Simulation summary

| formula | space group | experiment | theory | result |
|---|---|---|---|---|
| Ni2Ta6C3S6 | P-3m1 | - | r2SCAN+rVV10 | formation energy -0.88 eV/atom |
| orthorhombic Al3NiY | Pnma | - | DFT-r2SCAN | magnetic moment 0.00 μB/atom |
| URu2Si2 | I4/mmm | density = 10.1 g/cm³ (body-centred tetragonal) | DFT-r2SCAN | density 9.95 g/cm³; energy above competing phases -128 meV/atom; cohesive energy 6.31 eV/atom; states at Fermi level 0.49 per eV per atom |
| tetragonal ordered Ba0.4Sr0.6O | I4/mmm | - | r2SCAN+rVV10 | volume 18.7 Å³/atom |